Formula & Case & Method & Remark & Result \\
\hline
WSi$_2$ (110)/monolayer GaTe junction & - & r²SCAN+rVV10 with HSE06 band edges & this method failed a lab check: a barrier's change between two contacts, against spectra & electron barrier 0.459 eV; hole barrier 1.663 eV \\
Cd on top of InAlAs$_2$ (001) & - & r²SCAN with HSE06 band edges & this method failed a lab check: a barrier's change between two contacts on one III–V crystal; this method failed a lab check: a barrier's change between two nitrides or other such compounds on Si or Ge & electron barrier 0.87 eV; hole barrier 0.49 eV \\
TaSi$_2$ on top of Si (001), with segregated Mg & - & r²SCAN with HSE06 band edges & this method failed its lab check & electron barrier 0.33 eV; hole barrier 0.79 eV \\
Pt(001) on TeO2(101) (paratellurite structure) & - & r²SCAN+rVV10 with HSE06 band edges & - & electron barrier 2.12 eV \\
FeB$_4$ on top of BeTe (001) & - & r²SCAN with HSE06 band edges & this method failed its lab check & electron barrier 1.66 eV; hole barrier 0.75 eV \\
Ti$_3$Au on top of CdS (10$\bar{1}$0) & - & r²SCAN with HSE06 band edges & this method failed its lab check & electron barrier 0.14 eV; hole barrier 2.02 eV \\
Sc$_3$Si$_5$(11$\bar{2}$0)/Si(001) contact with In dopant atoms on interfacial Si sites & 1.12 x 10^14 cm^-2 & HSE06 & an idealized interface; the same calculation in r2SCAN failed its lab check & electron barrier 0.35 eV; hole barrier 0.80 eV \\
V$_3$B$_4$ (001)/TiO$_2$ (100) [P4$_2$/mnm] & - & r²SCAN+rVV10 with HSE06 band edges & this method failed a lab check: a barrier's change between two metals on one substrate & electron barrier 0.48 eV; hole barrier 2.89 eV \\